Q: What does r2SCAN meta-GGA give for Ni_Sc substitution at the Σ5 (210)[001] STGB in Cu3Au-type Al3Sc (GB solute coverage = 0.89 atoms nm⁻²)?
A: The shortest Ni-Al distance is 2.42 Å, the shortest Ni-Sc distance is 2.69 Å and the expansion normal to the boundary, relative to the clean one is -0.03 Å.